At the DFT-HSE06 level, Sc3Ga5O12 (P-1, #2) shows a calculated bandgap of 5.09 eV.